With PBE0-D3(BJ)//ωB97X-D3(BJ), we obtain for the gas-phase dissociation SnF4(NHMe2) → SnF3(NHMe2) + F (remark: not checked against measurements) a bond dissociation energy at 0 K of 4.63 eV.

Calculations on an N vacancy near the interface of Si3N4 on the polar faces of GaN (1.4 Å into the GaN from interface 1, the Ga face, (0001), of GaN against Si3N4, total charge +1, reaction: the N vacancy + H2 → 2 H on its cations) with r2SCAN (remark: one path at one site in one model; the start is hardly a minimum; not checked against measurements) yield an ETS − EIS of 0.01 eV and a ΔE_rxn of -1.97 eV.

Calculations on the reaction [C11H19O2]* + Ru(tmm)(CO)3 → [C11H19O2]Ru(tmm)(CO)2* + CO (Ru(tmm)(CO)3 = tricarbonyl(trimethylenemethane)ruthenium) at a full inhibitor layer of 2,2,6,6-tetramethyl-3,5-heptanedione (enol) (bound by Hthd + OH* → C11H19O2* + H2O; 1.4 per nm²), less one molecule per cell, on amorphous SiO2 surface with an OH density of 4.1 nm⁻² (1.45 nm² periodic slab, gas held at 10 Pa) with transition-state theory on rev-vdW-DF2//r2SCAN+rVV10 (remark: not checked against measurements; from a constrained structure, not a true saddle; one patch of a glass that a learned potential made; the slab has a lower form; with estimated vibrations) yield a decadic logarithm of the rate coefficient in s⁻¹ for reaction out of the adsorbed state at 250 °C of -28.2.

Calculations on gaseous COF2 with PBE0-D3(BJ) yield an interatomic distance between the central carbon atom and the oxygen atom of the ligand of 1.169 Å, an interatomic distance between the central carbon atom and the fluorine atom of the ligand of 1.309 Å, an IAO net atomic charge on the central carbon atom of 0.94 e and a q(C) of the central atom from Bader analysis of 2.45 e.

With HSE06 (relaxed in HSE06), we obtain for interstitial H in amorphous In-Zn oxide (In:Zn = 1:3) (153-atom sample no. 1, Fermi level at the conduction band minimum, against ½H2) (remark: a learned potential made the glass; not checked against measurements; the trap may ionise in a larger cell; includes a lasting rearrangement of the glass) a ΔEf of OH adjacent to two trapped electrons at its lowest-energy site (q = -1) of -0.11 eV.

With LAK + Landauer transport, we obtain for a symmetric Σ11(113) grain boundary with a [1-10] tilt axis in fcc Au (remark: the same calculation in r2SCAN missed its lab check) a specific resistance of 0.0627 fΩ m², a mean probability of electron backscattering at the interface of 5.22 % and a conductance per area from the Landauer formula of 0.8321 ×10¹⁵ S/m².

With r2SCAN+rVV10, we obtain for polar o-Hf0.5Zr0.5O2 with 3.12% of the cations replaced by Ba and 1.56% of the O sites left vacant as compensation (σ = 0, single SQS configuration, Zr16Hf15BaO63) an effective CN of Ba of 7.0, a mean bond length of barium atoms of 2.596 Å, an effective CN of Hf of 6.7, a mean bond length of hafnium atoms of 2.129 Å, an effective CN of Zr of 6.6 and a mean bond length of zirconium atoms of 2.144 Å.

Calculations on the reaction Mo(NH2)Cl3* + H* → Mo(NH2)Cl2* + HCl* on Mo/N-terminated β-Mo2N(001) with r2SCAN+rVV10//rev-vdW-DF2 (remark: this method puts whole depositions too far uphill; may include the slab's own magnetism) yield a ΔE_rxn (species adsorbed separately) of 2.47 eV.

With LAK + Boltzmann transport, we obtain for Al-terminated D022 Al3Nb(101) with a flat, clean surface (cut with its top layer 0.88 Å above the next (Nb) layer, primitive surface cell) (remark: the same calculation in r2SCAN missed its lab check on pure metals) a 1 − p, with p the Fuchs specularity parameter (0 for specular reflection) of 0.462, an excess resistivity × film thickness per surface, thick-film limit, mean over current directions of 72.58 μΩ cm nm, a resistivity increase due to surface scattering times film thickness, per surface, for thick films carrying current along [010] of 41.54 μΩ cm nm, a resistivity increase due to surface scattering times film thickness, per surface, for thick films carrying current along [10-1] of 103.43 μΩ cm nm, a drift-momentum loss fraction 1 − p on electron scattering, as calculated before relaxation (specular = 0) of 0.461 and a thickness-normalized surface resistivity contribution, Δρ·t per surface, thick film, hypothetical perfectly diffuse surface of 157.07 μΩ cm nm.

With rev-vdW-DF2, we obtain for NHNH adsorbed on Pt(111) (remark: this method missed its lab check) an adsorption energy, with more negative values meaning stronger binding of -1.62 eV and a formation energy (reference species: NH3(g), H2(g)) of 1.63 eV.

Calculations on a dangling bond on oxygen bridging two hafnium atoms, with hydrogen introduced, near the interface of an amorphous HfO2 film on a single layer of WSe2 (at a depth of 1.4 Å in amorphous HfO2 from interface 2) with HSE06+D3(BJ) (remark: one site in one model; a lower structure may be missing; not checked against measurements) yield a passivation reaction energy (negative if exothermic) exchanging atoms with H2 molecules (Fermi level at mid-gap of monolayer WSe2) of -0.65 eV.

Calculations on a Zn atom (neighbours O at 1.91, 1.94, 2.00 and 2.04 Å; nearest metal In at 3.05 Å; 4.03 Å from the defect) at interstitial H (charge 0; as H on metal; nearest metals Zn at 1.9 Å, In at 2.1 Å, In at 2.4 Å, Zn at 2.8 Å and In at 3.3 Å) in In-Ga-Zn oxide (amorphous, 3:1:2 metal atomic ratio) with r2SCAN (remark: a learned potential made the glass; the structure isn't a minimum in HSE06; this form is never the stable one in HSE06) yield a l = 0 component of the spin population in the atom's PAW augmentation sphere of -0.001 electrons, a p spin population ρp inside the atom's PAW sphere of 0.003 electrons and a nd↑ − nd↓ in the atom's PAW sphere of 0.012 electrons.

With ωB97M-V/SMD//B3LYP-D4, we obtain for Si nitride Si-N scission by H3PO4 (Si(NH2)3-N(SiH3)2 cluster, aqueous phase) (extra explicit waters: 3, etchant: 1 M, mechanism: associative) (remark: this method missed its lab check) an electronic energy of the product complex relative to the isolated reactants of -183.0 kJ mol⁻¹.

Calculations on the gas-phase reaction Ni(guan)2 → Ni(guan) + guan (guan: N,N'-diisopropyl-2-dimethylamidoguanidinato) with a collision-limit estimate on ωB97M(2)//PBE0-D3(BJ) (remark: not checked against measurements; a ground state's spin is unsure) yield a common logarithm of an upper bound on the high-pressure-limit rate constant in s⁻¹ at 200 °C of -19.8, a common logarithm of an upper bound on the high-pressure-limit rate constant in s⁻¹ at 300 °C of -12.4 and a common logarithm of an upper bound on the high-pressure-limit rate constant in s⁻¹ at 400 °C of -7.3.

Calculations on ZrReSi (P-62m) (r2SCAN structure) with r2SCAN+SOC yield a G/A (ballistic) across (0001) of 0.297 ×10¹⁵ S/m², a G/A (ballistic) across (10-10) of 0.127 ×10¹⁵ S/m², a G/A (ballistic) across (11-20) of 0.131 ×10¹⁵ S/m² and a G/A (ballistic) across (10-11) of 0.272 ×10¹⁵ S/m².

With r2SCAN, we obtain for an O atom (neighbours Zn at 1.97 Å (which has 4 O), Zn at 2.00 Å (4 O), In at 2.03 Å (5 O); 2.81 Å from the defect) at an O vacancy (charge 0; the missing O was bonded to 1 In, 2 Ga and 1 Zn; nearest metals Ga at 1.6 Å, Ga at 1.7 Å, Zn at 1.8 Å, In at 2.8 Å and Ga at 3.2 Å) in In-Ga-Zn oxide (amorphous, 1:3:6 metal atomic ratio) (remark: not checked against measurements; a learned potential made the glass; with the core hole its sign may differ) an O 1s binding energy shift without final-state effects, relative to the O average in the defect-free film of -0.36 eV and a change in the atom's initial-state O 1s binding energy on introducing the defect of 0.25 eV.

With ωB97X-D3(BJ), we obtain for gaseous B(O)H (name: hydridooxoboron) an energy of zero-point vibrations of 0.394 eV.

Calculations on (CH3)2NNH2(ads) → CH3N(CH2)NH2(ads) + H(ads) on Ir(111) at a F precoverage of 11.6 nm⁻² (cell cross-section 1.03 nm^2) with r2SCAN+rVV10//rev-vdW-DF2 (remark: the same calculation in rev-vdW-DF2 missed its lab check on clean surfaces' barriers; any barrier to entering the layer is left out) yield an ETS − E(gas-phase reactant) of -4.15 eV.

With PBE0-D3(BJ)//ωB97X-D3(BJ), we obtain for gaseous MnCl2 (name: manganese dichloride) (remark: not checked against measurements) a vertical IE of 10.66 eV, an adiabatic ionisation energy of 10.60 eV, a vertical electron affinity of 1.31 eV, an adiabatic electron affinity of 1.33 eV and a VDE (anion) of 1.36 eV.

Calculations on an isolated slab with 6 metal-atom layers built from bulk P21/c ZrO2 in the (001) orientation (2x1 slab supercell without adsorbates) with PBEsol on r2SCAN+rVV10 geometries (remark: not checked against measurements) yield a surface energy per unit area (mean of both faces) of 1.49 J m⁻², an E_rel (reference: bulk monoclinic P21/c) of 416.9 meV per cation and an absolute electrostatic potential energy difference between the vacuum regions on either side of the slab of 0.00 eV.

With PBEsol, we obtain for AlN (wurtzite), Gd content 33.3% of cation sites ((0001) film, biaxial strain ε = +3%, one quasi-random cation arrangement in an Al32Gd16N48 cell) (remark: the same calculation in HSE06 missed its lab check; 4f levels left out) a calculated bandgap energy (counting any defect levels) of 2.28 eV.

Calculations on the reaction GeH4(g) + Cl* → GeH3* + HCl(g) (exchange with a surface group; the two bonds swap partners) at a surface Si atom on Si(111) covered with adsorbed chlorine (slab area 1.15 nm² per cell) with r2SCAN+rVV10 yield a change in outward dipole moment per cell from the initial surface to the transition state of 0.26 e Å, a q_Hirshfeld(reacting Si) at the TS of 0.07 e, a q_Hirshfeld(reacting Cl) at the TS of -0.16 e, a q_Hirshfeld(reacting Ge) at the TS of 0.28 e, a q_Hirshfeld(reacting H) at the TS of -0.04 e and a Δμ⊥ per cell after the step vs. the surface before it (positive outward, any gas product removed) of 0.13 e Å.

With r2SCAN, we obtain for cubic ScPt2Sn (Fm-3m) (DFT-r2SCAN optimised crystal structure) (remark: the lattice has imaginary phonons at 295 K in one or more functionals) an average Fermi velocity of 7.27 ×10⁵ m/s.

With ωB97M-V//ωB97X-D3(BJ), we obtain for gaseous InF(OH) (name: fluoro(hydroxo)indium) (remark: not checked against measurements) a vertical IE of 9.33 eV, an adiabatic ionisation energy of 8.31 eV, a vertical electron affinity of 2.30 eV, an adiabatic electron affinity of 2.80 eV and a VDE (anion) of 3.16 eV.

Calculations on a free-standing (100) film of 6 cation layers cut from antipolar orthorhombic (Pbca) HfO2 (indexed on a 10.0 × 5.2 × 5.0 Å cell, 1×2 cell, bare) with r2SCAN+rVV10 (remark: this method missed its lab check) yield a cation interlayer relaxation Δd_1,2 vs. bulk (counted from the surface inward, top and bottom averaged) of 1.1 %, a cation interlayer relaxation Δd_2,3 vs. bulk (counted from the surface inward, top and bottom averaged) of 0.7 % and a cation interlayer relaxation Δd_3,4 vs. bulk (counted from the surface inward, top and bottom averaged) of -0.1 %.

With harmonic transition-state theory on rev-vdW-DF2, we obtain for the surface reaction WCl5(ads) + Si(ads) → WCl4(ads) + SiCl(ads) on W(110) (remark: this method missed its lab check on barriers; a lower minimum lies just before the saddle; only an estimate, as no saddle converged) a common logarithm of the rate constant of the forward reaction in s⁻¹ per site, at 200 °C and unit coverages of 4.9, a common logarithm of the rate constant of the forward reaction in s⁻¹ per site, at 300 °C and unit coverages of 6.3 and a common logarithm of the rate constant of the forward reaction in s⁻¹ per site, at 400 °C and unit coverages of 7.3.

Calculations on an O atom (in C3H8AlO2; bonded to H and Al) of the adsorbed product of the step O-AlMe(OiPr)* + H2O → O-Al(OH)(OiPr)* + CH4 (earlier: AlMe2(OiPr) monomer binds at O-H and loses Me as CH4) on hydroxylated α-Al2O3 (0001) facet with bridge-bonded OH at a surface concentration of 15.3/nm² (at a coverage of 0.73/nm²) with r2SCAN on r2SCAN+rVV10 geometries (remark: the product may have lower forms) yield an atoms-in-molecules (AIM) charge on O in the ground state of -1.45 e, a Q_Bader of O (final state, incl. core-hole charge) of -0.84 e and an extra electrons in the adsorbate's Bader volumes with the core hole relative to the ground state (overestimate of charge transfer) of 0.10.

Calculations on cyclo[CCH2CHCHCHCHCH2CH] adsorbed on Al-terminated θ-CuAl2(001) with RPBE//rev-vdW-DF2 (remark: the same calculation in rev-vdW-DF2 missed its lab check) yield a formation energy (reference species: CH4(g), H2(g)) of 10.34 eV.

Calculations on Mo–O bond cleavage in MoO2(OH)-OMoO2OH (a cluster model of MoO3) by aqueous NH2OH attacking through its O atom (3 additional explicit water molecules, 1 M etchant, pathway in which the metal first binds the incoming group) with B3LYP-D4/C-PCM (remark: this method missed its lab check; rough, as its top isn't a saddle; the metal has fewer neighbors than in many solids, so may react far more easily than its film; the metal may hold too few waters; ωB97M-V's barriers on metals are below measured ones; forms with a further bridge, which can be much lower, were left out) yield a Gibbs free energy at 25 °C of the upper point relative to the lower point (points taken from the ωB97M-V barrier) of 48.4 kJ mol⁻¹.

With RPBE, we obtain for Cl substituting for Si at the coincidence interface of Si-terminated CoSi2(111) with Ru(0001) (one solute atom per 0.86 nm², matched at 7:13 surface cells, rotated by 5.2°, Ru strained by 2% and 2%) (remark: the same calculation in r2SCAN missed its lab check; an idealized interface, with no sites tried inside the Ru; the conductor would break within itself first) a ΔW_sep per solute atom (Rice-Wang), solute on the Ru fracture surface, negative for embrittlement of -3.52 eV.

Calculations on the point defect Mn_Ga in monoclinic InGaZnO4 (P2/m) (Ga and Zn ordered in rows, charge +2, spin 1, about Cs symmetry, nucleus: O with 1 Mn at 1.73 Å, 1 Ga at 2.04 Å and 1 Zn at 2.14 Å, 1.73 Å from the atom with the most spin, mean of 2 alike) with HSE06 yield a ¹⁷O A_iso of -4.29 MHz, an axial component of the ¹⁷O hyperfine tensor, (A∥ − A_iso)/2 of -10.2 MHz, a quadrupolar coupling constant χ of oxygen-17 of 7.29 MHz, an asymmetry parameter η of 0.65, a Voronoi spin population of the atom of -0.003 electrons and a p contribution to the site's PAW-sphere spin magnetisation of -0.015 electrons.

With ωB97M-V/SMD//B3LYP-D4, we obtain for the first transition state in the aqueous cleavage of the Si-Si bond of Si(OH)3-SiH3 (a cluster model of silicon) by HF2⁻ (6 further explicit waters, etchant at 1 mol/L, associative path; at this point: Si-F forms) a Wiberg bond index of the Si–Si bond to the leaving group of 0.90, an IAO net charge q(Si) of the central atom of 1.53 e, a q_IAO(leaving Si) of 0.32 e and a bond order (Wiberg) of the nascent Si–F bond of 0.15.